Calculated properties

With HSE, we obtain for interstitial N in rutile SnO2 (space group P42/mnm) (remark: a lower state may be missing; a charge may not be stable; the host's gap may be too narrow; this method missed its lab check) a trap level Et − Ev (2+/+) of 1.62 eV, a trap depth Ec − Et (2+/+) of 1.24 eV, a trap level Et − Ev (+/0) of 1.77 eV and a trap depth Ec − Et (+/0) of 1.10 eV. With DD-RSH-CAM, we obtain for As on Pb's site in Pb2ZrTiO6 (space group R3m) (on the 3a site with 9 O neighbours at a mean 2.77 Å) (remark: this method missed its lab check) a trap level Et − Ev (3+/+) of 0.84 eV, a trap depth Ec − Et (3+/+) of 3.54 eV, a trap level Et − Ev (+/0) of 3.24 eV and a trap depth Ec − Et (+/0) of 1.14 eV. With dielectric-dependent range-separated hybrid r2SCAN, we obtain for Ti adsorbed on free-standing monolayer 1T-HfS₂ (remark: such values missed their lab check) a trap level Et − Ev (2+/+) of 1.42 eV, a trap depth Ec − Et (2+/+) of 1.63 eV, a vacuum-referenced (+2/+1) charge transition level of -6.07 eV, a trap level Et − Ev (+/0) of 2.19 eV, a trap depth Ec − Et (+/0) of 0.86 eV and a vacuum-referenced (+1/0) charge transition level of -5.30 eV. Calculations on interstitial Si in α-quartz SiO2 (space group P3221) (net spin 0 μB at charge +4 and 1 μB at charge +3, in a metastable form at charge +4) with DD-r2SCAN (remark: one charge is never the lowest (negative U); an unsure charge correction) yield a trap level Et − Ev (4+/3+) of 3.03 eV and a trap depth Ec − Et (4+/3+) of 7.55 eV. Calculations on phosphorus on the lithium site (PLi) in rhombohedral NbLiO₃ (space group No. 161) with r2SCAN with HSE06 band edges (remark: the host's gap is unsure) yield a trap level Et − Ev (4+/2+) of 3.82 eV and a trap depth Ec − Et (4+/2+) of 1.21 eV. Calculations on oxygen interstitial (O_i) in amorphous In-Ga oxide with In:Ga = 2:1 (at a site where it rests at charge 0 as a peroxide ion, with O bonded to In at 2.12 Å, In at 2.19 Å, and O bonded to In at 2.22 Å, In at 2.25 Å, In at 2.35 Å) with r²SCAN (remark: a learned potential made the glass; not checked against measurements, and a related check on crystals missed; one site in one model) yield a trap level Et − Ev (0/2-) of 0.90 eV. With DD-RSH-CAM + a hydrogenic model with r2SCAN's band mass, we obtain for La on Cd's site in zinc-blende CdS (space group F-43m) (remark: less sure for a partly filled d or f shell; this method missed its lab check) a trap level Et − Ev (+/0) of 2.65 eV and a trap depth Ec − Et (+/0) of 0.03 eV. With dielectric-dependent range-separated hybrid r2SCAN, we obtain for Ti_Mo–V_S complex in free-standing monolayer 2H-MoS₂ (remark: such values missed their lab check) a trap level Et − Ev (-/2-) of 2.31 eV, a trap depth Ec − Et (-/2-) of 0.44 eV and a vacuum-referenced (-1/-2) charge transition level of -4.35 eV. With HSE, we obtain for iridium at an interstitial site (Irᵢ) in wurtzite GaN (in its lowest form at each charge) (remark: not checked against measurements) a trap level Et − Ev (+/0) of 2.27 eV, a pressure coefficient of ε(+1/0) − EV of 5 meV/GPa and a rate of change with pressure of EC − ET for the (+1/0) level of 33 meV/GPa. Calculations on lead on the carbon site (PbC) in 3C-SiC (space group No. 216) with G0W0@r2SCAN + r2SCAN relaxation energies (remark: spin-orbit coupling matters here, and is left out; not converged with the cell's size; not checked against measurements) yield a trap level Et − Ev (+/0) of 1.25 eV. Calculations on the complex formed by oxygen at an interstitial site and carbon on the nitrogen site (Oᵢ–C_N) in β-Si₃N₄ (in its lowest form at each charge) with DD-r2SCAN (remark: not checked against measurements) yield a trap level Et − Ev (0/-) of 2.02 eV, a pressure coefficient of ε(0/-1) − EV of -6 meV/GPa and a rate of change with pressure of EC − ET for the (0/-1) level of 20 meV/GPa. Calculations on Na on In's site in InAl7N8 (space group Cm) (an ordered alloy) with r2SCAN with HSE06 band edges + a polaron self-interaction correction (remark: an unsure finite-size correction; the host's gap may be too narrow) yield a trap level Et − Ev (-/2-) of 2.29 eV and a trap depth Ec − Et (-/2-) of 2.24 eV. With G0W0@r2SCAN + r2SCAN relaxation energies, we obtain for antimony on the magnesium site (SbMg) in rutile MgF₂ (space group No. 136) (remark: an unsure finite-size correction; the host's gap may be too narrow; not converged with the cell's size; not checked against measurements) a trap level Et − Ev (3+/2+) of 3.61 eV, a trap level Et − Ev (2+/+) of 3.55 eV and a trap level Et − Ev (2-/3-) of 10.97 eV. With dielectric-dependent range-separated hybrid r2SCAN, we obtain for an adatom of S on the S face on free-standing monolayer MoSSe (Janus 2H) (remark: a charge is only barely stable; such values missed their lab check) a trap level Et − Ev (+/0) of 0.07 eV, a trap depth Ec − Et (+/0) of 2.52 eV and a vacuum-referenced (+1/0) charge transition level of -6.26 eV. With dielectric-dependent range-separated hybrid r2SCAN, we obtain for an adatom of S on free-standing monolayer WS2 (2H) under 2% biaxial compression (remark: such values missed their lab check) a trap level Et − Ev (0/-) of 2.90 eV, a trap depth Ec − Et (0/-) of 0.22 eV and a vacuum-referenced (0/-1) charge transition level of -3.46 eV. With DD-RSH-CAM, we obtain for carbon on the zirconium site (CZr) in ZrO₂ (space group No. 137) a trap level Et − Ev (4+/2+) of 2.14 eV, a trap depth Ec − Et (4+/2+) of 4.53 eV, a trap level Et − Ev (2+/0) of 2.52 eV, a trap depth Ec − Et (2+/0) of 4.15 eV, a trap level Et − Ev (0/4-) of 5.17 eV and a trap depth Ec − Et (0/4-) of 1.49 eV. Calculations on Ti atom occupying the B lattice site of a freestanding h-BN single layer with r2SCAN+rVV10 (remark: such values missed their lab check) yield a trap level Et − Ev (+/0) of 1.13 eV and a vacuum-referenced (+1/0) charge transition level of -4.91 eV. Calculations on germanium at an interstitial site (Geᵢ) in diamond cubic Si (net spin 1 μB at charge +1 and 0 μB at charge 0, in a metastable form at charge +1) with DD-r2SCAN (remark: one charge is never the lowest (negative U)) yield a trap level Et − Ev (+/0) of 0.33 eV and a trap depth Ec − Et (+/0) of 0.81 eV. With DD-RSH-CAM, we obtain for phosphorus on the germanium site (PGe) in cristobalite-like GeSe₂ (space group No. 122) (remark: this method missed its lab check) a trap level Et − Ev (+/-) of 1.83 eV and a trap depth Ec − Et (+/-) of 1.04 eV. Calculations on N on O's site in HfZrO4 (space group Pc) (an ordered alloy, in its lowest form at each charge) with r²SCAN (remark: its two charges lie on unlike sites or axes; not checked against measurements) yield a trap level Et − Ev (+/-) of 1.04 eV, a pressure coefficient of ε(+1/-1) − EV of -7 meV/GPa and a rate of change with pressure of EC − ET for the (+1/-1) level of 20 meV/GPa. With DD-RSH-CAM, we obtain for Mn on Zn's site in wurtzite ZnO (space group P63mc) (remark: less sure for a partly filled d or f shell; the host's gap may be too wide; this method missed its lab check) a trap level Et − Ev (2+/+) of 0.40 eV, a trap depth Ec − Et (2+/+) of 3.54 eV, a trap level Et − Ev (+/0) of 1.63 eV and a trap depth Ec − Et (+/0) of 2.31 eV. Calculations on molybdenum on the lanthanum site (MoLa) in hexagonal La₂O₃ with G0W0@r2SCAN + r2SCAN relaxation energies (remark: less sure for a partly filled d or f shell; r2SCAN misplaces the host's 4f levels; the host's gap may be too narrow; not converged with the cell's size; not checked against measurements) yield a trap level Et − Ev (3+/2+) of 2.41 eV. Calculations on iron at a substitutional site (FeC) in C (space group No. 227) (net spin 0 μB at charge 0 and 1 μB at charge -1) with DD-r2SCAN yield a trap level Et − Ev (0/-) of 4.08 eV and a trap depth Ec − Et (0/-) of 1.50 eV. Calculations on interstitial oxygen in amorphous InGaZnO₄ (at a site where it rests at charge 0 as a peroxide ion, with O bonded to Ga at 1.99 Å, Zn at 2.06 Å, In at 2.30 Å, and O bonded to Zn at 1.99 Å, Zn at 2.20 Å) with HSE (remark: a learned potential made the glass; not checked against measurements, and a related check on crystals missed; one site in one model) yield a trap level Et − Ev (0/2-) of 1.07 eV.